Computed values

Within DFT (PBEsol), the (010) facet of ordered Ta0.6Nb0.4C (Immm) (8.9 Å thick) is found to have an electron work function of 3.66 eV.
The (100) facet of PtNiGe (Pmmn) (5.6 Å thick) was studied in DFT (PBEsol), where its electron work function equals 4.96 eV.
In experiments on PtSi (Pnma), the work function is 5.4 eV (300 K). Within r2SCAN meta-GGA, the (001) surface of orthorhombic PtSi (Pnma) (8.9 Å film) is found to have an electron work function of 4.91 eV.
In the lab, NiSi (Pnma) shows a work function of 4.82 eV. Within DFT (PBEsol), the (001) facet of B20 NiSi (4.5 Å thick) is found to have an electron work function of 4.76 eV.